Al6 Ga1 P7 [No. 160] by MACE-MPA-0+D3(BJ) (machine-learned potential) -> ΔHf -0.56 eV atom⁻¹
Au1 Ge2 Ni1 Zn2 [No. 160] by PET-OMat-S (machine-learned potential) -> ΔHf -0.13 eV atom⁻¹